First-principles data

Ga3Al4P6As [R3m] was studied in r2SCAN-L, where its direction-averaged hole mass mh (harmonic mean) equals 0.308 mₑ.
Within MS1, Lu2S3 [R-3m] (+2% biaxial strain in the (0001) plane) is found to have a direction-averaged hole mass mh (harmonic mean) of 0.898 mₑ.
Hf₃Pt₂S₇Se₃ [P3m1] was studied in GLLB-SC, where its direction-averaged hole mass mh (harmonic mean) equals 0.286 mₑ.
Bi₂Te₃ [C2] was studied in r2SCAN+D3(BJ), where its direction-averaged hole mass mh (harmonic mean) equals 0.322 mₑ. In the lab, Bi2Te3 (R-3m) shows a hole mass of 0.21 m_e (300 K).
Within mBJ, MgHg₂WN₄ [I4̄2m] is found to have a direction-averaged hole mass mh (harmonic mean) of 3.193 mₑ.
Within PBEsol, Cu₂SiSe₃ [Cc] ((100) in-plane biaxial strain of +1.5%) (remark: doubtful: the gap is so narrow that the bands may be inverted) is found to have a direction-averaged hole mass mh (harmonic mean) of 0.164 mₑ.
tetragonal tungsten bronze K₀.₆Li₀.₄NbO₃ [P4/mbm] was studied in r2SCAN, where its direction-averaged hole mass mh (harmonic mean) equals 1.977 mₑ.
Within HSE06+D3, hexagonal HgO (uniaxially strained by +1% along [112̄0]) (remark: doubtful) is found to have a direction-averaged hole mass mh (harmonic mean) of 1.620 mₑ.
Within r2SCAN+rVV10, SnO [Pmn21] is found to have a direction-averaged hole mass mh (harmonic mean) of 0.740 mₑ.
Within rVV10, C₂I₄O₂Pt₂ [C2/c] (-2.25% biaxial strain in (001), no Poisson relaxation) is found to have a direction-averaged hole mass mh (harmonic mean) of 1.775 mₑ, an energy relative to the unstrained structure of 2.597 meV atom⁻¹ and a half-trace of the in-plane stress tensor (compression negative) of -0.709 GPa.
SrCaNI [R3̄m] was studied in BEEF-vdW, where its direction-averaged hole mass mh (harmonic mean) equals 5.320 mₑ, its G_VRH equals 25.97 GPa, its VRH-averaged elastic modulus E equals 65.03 GPa, its elastic modulus C11 equals 85.03 GPa and its elastic modulus C12 equals 33.21 GPa.
CsAlSe₂ [C2/c] was studied in PBEsol, where its direction-averaged hole mass mh (harmonic mean) equals 1.338 mₑ, its G_VRH equals 7.45 GPa, its VRH-averaged elastic modulus E equals 19.12 GPa, its Poisson's ratio (Hill) equals 0.283 and its aggregate compressional wave velocity VP equals 2.490 km s⁻¹.
Within optB88-vdW, CuHSe [Ama2] is found to have a direction-averaged hole mass mh (harmonic mean) of 0.259 mₑ.
Within r2SCAN+D3(BJ), C₄Br₂F₆Te [C2/c] (pressure: 3 GPa) is found to have a direction-averaged hole mass mh (harmonic mean) of 1.637 mₑ.
NaCdPS₄ [I4̄] was studied in WC, where its direction-averaged hole mass mh (harmonic mean) equals 1.635 mₑ.
Within r2SCAN, AlSn₂NbO₆ [Amm2] is found to have a direction-averaged hole mass mh (harmonic mean) of 0.532 mₑ.
Within r2SCAN+D3(BJ), AuCl3 [P21/c] (+3% biaxial strain in the (001) plane, other dimensions held) (remark: doubtful) is found to have a direction-averaged hole mass mh (harmonic mean) of 2.622 mₑ.
CoTeCl [P2₁/m] was studied in r2SCAN+rVV10 (remark: doubtful), where its direction-averaged hole mass mh (harmonic mean) equals 1.988 mₑ.
Sn2BiNbO6 [R3] was studied in HLE17, where its direction-averaged hole mass mh (harmonic mean) equals 0.764 mₑ.
CaGe4O9 [C2] (-0.5% biaxial strain in the (010) plane) was studied in r2SCAN (remark: doubtful), where its direction-averaged hole mass mh (harmonic mean) equals 4.410 mₑ.
Within r2SCAN+D3(BJ), C9H9ClN2O2 [P-1] is found to have a direction-averaged hole mass mh (harmonic mean) of 2.786 mₑ.
Within SCAN, LaSn2TaO6 [Fm-3m] is found to have a direction-averaged hole mass mh (harmonic mean) of 0.472 mₑ and a median optical excitation energy of 4.681 eV.
Within LDA, Ga₄AlBP₆ [P3m1] is found to have a direction-averaged hole mass mh (harmonic mean) of 0.243 mₑ.
Within rev-vdW-DF2, C₄Cl₃CoO₄Ge [R3] (remark: doubtful) is found to have a direction-averaged hole mass mh (harmonic mean) of 9.204 mₑ.